{"compound": "K2Cu4Si3Te9", "space_group": "Im-3", "method": "r²SCAN+rVV10", "B_0 [GPa]": 22}
{"compound": "(01-15)-oriented Ca3YO4 surface", "space_group": "R-3m", "method": "r2SCAN", "work function [eV]": 2.49}
{"compound": "TiVO4", "space_group": "P-421m", "method": "r²SCAN+U", "max. atomic moment [Bohr magnetons]": 0.82, "magnetization [T]": 0.00, "energy change from FM to the most stable non-FM ordering [meV per magnetic atom]": -1}
{"compound": "NaC6", "space_group": "R3m", "method": "r2SCAN", "formation energy per atom [eV per atom]": 0.04}
{"compound": "Ba2MgIrO6", "space_group": "Fm-3m", "method": "r2SCAN", "volume per atom [Å³ per atom]": 13.2}
{"compound": "PbGeS2", "space_group": "P21/c", "system": "temperature: 300", "method": "Boltzmann equation in r²SCAN+rVV10", "isotropic average of the lattice thermal conductivity tensor at 300 K (Boltzmann transport, r2SCAN meta-GGA) [W m⁻¹ K⁻¹]": 1.28, "minimum over directions of the lattice thermal conductivity κ_l at 300 K from r2SCAN Boltzmann transport [W m⁻¹ K⁻¹]": 0.85, "highest-to-lowest directional ratio of lattice thermal conductivity κ_l at 300 K obtained by solving the BTE with r2SCAN force constants": 2.07, "mean relative phonon linewidth at 300 K (BTE, r2SCAN) [%]": 3.20, "off-diagonal share of the lattice thermal conductivity at 300 K from r2SCAN Boltzmann transport [%]": 10.50}
{"compound": "C15 UMn2", "method": "r²SCAN, from the optical spectrum", "Drude plasma energy ħω_p [eV]": 3.04}
{"compound": "ZrNb3O8", "space_group": "P-4m2", "method": "r2SCAN", "volume per atom [Å³ per atom]": 12.6}
{"compound": "ScNi2CuBe2", "space_group": "Cmmm", "method": "r2SCAN", "net spin moment [Bohr magnetons per atom]": 0.00}
{"compound": "(OF2)(SF6)", "space_group": "Cm", "method": "r²SCAN+rVV10", "ρ [g/cm³]": 2.53, "energy above the lowest-energy combination of other phases [meV per atom]": 34, "crystal binding energy relative to isolated atoms [eV per atom]": 2.67}
{"compound": "ε1-copper germanide", "space_group": "Pmmn", "method": "PBEsol", "shear modulus [GPa]": 52, "tensile modulus [GPa]": 140}
{"compound": "Sr3IrO6", "space_group": "P21/c", "method": "harmonic phonons in HSE06 (as a correction to r²SCAN's, with PBEsol+U's Born charges)", "average vibrational frequency calculated with the HSE06 hybrid functional [cm^-1]": 299, "harmonic ZPVE at the HSE06 level [meV per atom]": 55.7, "wavenumber of the softest cell-doubling phonon with the HSE06 hybrid functional (negative when imaginary) [cm^-1]": 24, "highest HSE06 phonon frequency [cm^-1]": 756, "one-dimensional root-mean-square displacement of strontium at 0 K (HSE06) [Å]": 0.0418, "Sr mean force constant ⟨F⟩ from HSE06 [N/m]": 115}
{"compound": "SbSF", "space_group": "P21/c", "method": "r²SCAN+rVV10 with the gap of HSE06, with independent particles", "imaginary part of the film's refractive index at 193 nm": 2.20, "real part of the film's complex refractive index at 193 nm": 2.23}
{"compound": "ordered ScTa0.1Nb0.9O4", "space_group": "P2", "method": "r2SCAN", "ε_inf": 4.95, "lowest optical phonon frequency ω_opt(Γ) [cm^-1]": 91, "highest Γ-point phonon frequency including LO–TO splitting [cm^-1]": 849, "average frequency ω_avg of the polar lattice vibrations [cm^-1]": 258}
{"compound": "Ga2SnTe4", "space_group": "I422", "method": "r²SCAN+rVV10", "volume per atom [Å³ per atom]": 30.9}
{"compound": "silicon telluride", "space_group": "C2", "system": "temperature: 600, bands: hse06, carriers: electrons, doping: 19", "method": "phonons at Γ and the response to a field (r²SCAN+rVV10)", "static permittivity entered in the AMSET transport calculation": 9.2, "effective POP energy [meV]": 25}